Computed values

Calculations on orthorhombic Cd₂Ga₂Gd₃MgPd [Amm2] with r2SCAN meta-GGA yield a density of electronic states at ε_F of 0.51 per eV per atom. With r2SCAN meta-GGA, we obtain for orthorhombic Fe₂NPSr [Cmcm] a density of electronic states at ε_F of 0.13 per eV per atom. Calculations on monoclinic Hf₂In₃N₃Ti₄ [C2/c] with r2SCAN meta-GGA yield a density of electronic states at ε_F of 0.47 per eV per atom. With r2SCAN meta-GGA, we obtain for cubic Ni₂SiTa₃ [Fd-3m] a density of electronic states at ε_F of 0.66 per eV per atom.